{"formula": "LaNdAl2O6", "sg": "R32", "xc": "r²SCAN", "remark": "4f moments left out", "net magnetic moment [μB/atom]": 0.00}